Q: What does PET-OMAD-S+D3(BJ) (machine-learned potential) give for AgAlSSe (space group R3m, No. 160)?
A: The G_H is 10.68 GPa, the Young's modulus E in the Hill approximation is 30.39 GPa, the C11 is 85.71 GPa, the C12 is 59.14 GPa, the C13 is 53.80 GPa and the C33 is 82.63 GPa.

Task: estimate the PET-OMAD-S (machine-learned potential) result for In3Al3PSb5 (space group Pm).
Answer: G_H 22.02 GPa and Young's modulus E in the Hill approximation 57.40 GPa

Q: What does PBE give for SbTaO4 (space group Cmmm)?
A: The G_H is 62.78 GPa, the Young's modulus E in the Hill approximation is 165.3 GPa, the Voigt-Reuss-Hill Poisson ratio ν_VRH is 0.316, the v_L (polycrystal) is 5.646 km s⁻¹ and the transverse wave speed c_T in a polycrystalline solid is 2.926 km s⁻¹.

Task: estimate the PBE result for rock-salt LaN (space group Fm-3m).
Answer: G_H 67.53 GPa, Young's modulus E in the Hill approximation 171.2 GPa, C11 205.4 GPa, C12 81.51 GPa, C44 71.51 GPa and Voigt-Reuss-Hill Poisson ratio ν_VRH 0.268